rev-vdW-DF2//r2SCAN+rVV10 run on bare Ru(0001) surface, MoCl5 adsorbed on a full inhibitor layer of 3-hexyne (bound by hexyne → C6H9* + ½ H2; 3.2 per nm²), less one molecule per cell,, cell footprint 1.57 nm² (remark: not checked against measurements; its electronic state is in doubt) finished: ΔE_ads for the molecularly adsorbed state (negative = stable) = -2.14 eV
optB88-vdW//r2SCAN+rVV10 run on bare Co(0001) surface, MoCl5 adsorbed on a full inhibitor layer of (dimethylamino)trimethylsilane (bound by SiMe3(NMe2) → SiC5H14N* + ½ H2; 2.0 per nm²), cell footprint 1.47 nm² (remark: not checked against measurements; the inhibitors move aside, over an unknown barrier) finished: ΔE_ads for the molecularly adsorbed state (negative = stable) = -4.08 eV
HSE06-D3(BJ)//r2SCAN+rVV10 run on Cu₂O(100) with a bridging OH density of 5.6 nm⁻², as a model of the native oxide on Cu, HfCl4 adsorbed on a full inhibitor layer of acetylacetone (enol) (bound by Hacac + OH* → C5H7O2* + H2O; 2.8 per nm²), cell footprint 1.43 nm² (remark: not checked against measurements) finished: ΔE_ads for the molecularly adsorbed state (negative = stable) = -0.44 eV
rev-vdW-DF2//r2SCAN+rVV10 run on a-Si₃N₄ with 4.3 NH₂/nm² and 4.3 NH/nm², HfI4 adsorbed on a full inhibitor layer of acetic acid (bound by AcOH + NH2* → C2H3O2* + NH3; 4.3 per nm²), less one molecule per cell,, cell footprint 1.16 nm² (remark: not checked against measurements; one patch of a glass that a learned potential made; the slab has a lower form) finished: ΔE_ads for the molecularly adsorbed state (negative = stable) = -1.44 eV
optB88-vdW//r2SCAN+rVV10 run on methylated amorphous SiO₂ with 2.8 Si-CH₃/nm² and 1.4 OH/nm² (model of SiOCH), H2O adsorbed on a full inhibitor layer of bis(dimethylamino)dimethylsilane (bound by SiMe2(NMe2)2 + H* → SiC4H12N* + C2H7N; 0.7 per nm²), cell footprint 1.45 nm² (remark: r2SCAN+rVV10 missed its lab check on layers' densities and losses; one patch of a glass that a learned potential made; the slab may have a lower form) finished: ΔE_ads for the molecularly adsorbed state (negative = stable) = -0.33 eV
optB88-vdW//r2SCAN+rVV10 run on bare W(110) surface, HfCl4 adsorbed on a full inhibitor layer of 1-hexyne (bound by BuCCH → C6H9* + ½ H2; 5.4 per nm²), less one molecule per cell,, cell footprint 1.48 nm² (remark: not checked against measurements) finished: ΔE_ads for the molecularly adsorbed state (negative = stable) = -0.50 eV
ωB97M-V//r2SCAN+rVV10 run on amorphous Al₂O₃ film surface with an areal OH density of 7.2/nm², (3-aminopropyl)triethoxysilane adsorbed, cell footprint 1.11 nm² (remark: not checked against measurements; crowded by its periodic images; one patch of a glass that a learned potential made; the slab has a lower form) finished: ΔE_ads for the molecularly adsorbed state (negative = stable) = -2.40 eV
ωB97M-V//r2SCAN+rVV10 run on amorphous Ta₂O₅ film surface with an areal OH density of 4.7/nm², tetrakis(dimethylamido)hafnium adsorbed on a full inhibitor layer of aniline (bound by aniline + OH* → C6H6N* + H2O; 3.9 per nm²), cell footprint 1.27 nm² (remark: not checked against measurements; one patch of a glass that a learned potential made; the slab has a lower form) finished: ΔE_ads for the molecularly adsorbed state (negative = stable) = -0.87 eV